Computed values

Q: What does r²SCAN give for In<sub>4</sub>Rh<sub>5</sub>Nb (P4/mmm)?
A: The theoretical band gap is 0.00 eV.

Q: What does HSE06+D3(BJ) give for an atomically thin sheet of ErSeI (Pmmn) (1 layer) (remark: not the ground state)?
A: The largest spin moment on one atom is 2.998 μB.

Task: estimate the SevenNet-l3i5 (machine-learned potential) result for the (100) surface of SrAu2SnS4 (I222) (12.9 Å film).
Answer: surface energy 0.21 J/m²

Task: estimate the GGA-PBEsol result for the (11-20) surface of Li2MgZnN2 (R3m) (3.5 Å film).
Answer: ionization potential 3.11 eV

Task: estimate the PET-MAD-S 1.6 (machine-learned potential) result for a neutral missing C atom (V<sub>C</sub>) (next to 3 Si and 1 Ti) in TiSi<sub>2</sub>NbC<sub>4</sub> (P3m1) (32-atom cell, from the pure elements).
Answer: defect formation energy 2.54 eV

Task: estimate the r2SCAN+D3(BJ) result for Sn<sub>4</sub>Nb<sub>2</sub>S<sub>6</sub>Se<sub>5</sub>Cl (P3m1) (far pair) (remark: doubtful: the average over energy may be far from the value at the Fermi level itself, and can even change the other way).
Answer: density of states within about 0.4 eV of the Fermi level 0.151 states/eV per atom

Task: estimate the r²SCAN result for MgSr<sub>2</sub>BaSi<sub>2</sub>O<sub>8</sub> (P-3m1).
Answer: lattice constant a 5.495 Å and lattice constant c 7.020 Å

Q: What does r²SCAN give for a PdNa<sub>2</sub>H<sub>6</sub>(111) slab (Fm-3m) (4.2 Å film)?
A: The theoretical band gap is 3.97 eV.